formula & symmetry & system & method & unit-cell edge length a [Å] & b lattice parameter [Å] & cell length c [Å] & ⟨d⟩ from the doped site to its 5 NNs [Å] & ΔV_atom/V_atom [%] \\
\hline
Li4SeO5 & No. 15 & substitutional vanadium impurity at the selenium site, 1-in-4 replacement & r2SCAN meta-GGA & 8.667 & 5.810 & 7.729 & 1.801 & 0.611 \\